transition-state theory on r2SCAN+rVV10 run on SiOCH, modeled as methylated amorphous SiO2 with 2.8 Si-CH3 and 1.4 OH per nm², reaction O-H* + HfCpCl3 → O-Hf(C5H5)Cl2* + HCl (HfCpCl3 = trichloro(cyclopentadienyl)hafnium), 1.45 nm² cell, gas at 10 Pa (remark: this method missed its lab check on sticking probabilities; one patch of a glass that a learned potential made; the slab may have a lower form) finished: Arrhenius activation energy Ea with the adsorbed state as initial state, T = 250 °C = 0.36 eV, log₁₀ of the Arrhenius prefactor for the surface reaction starting from the adsorbed state, in s⁻¹, at 250 °C = 12.8, log10(k/s⁻¹) from the adsorbed state at 250 °C = 9.4, log10 of the back-reaction rate constant in s⁻¹ at 250 °C = 9.3, log10 of the reactive uptake coefficient at 250 °C = -2.7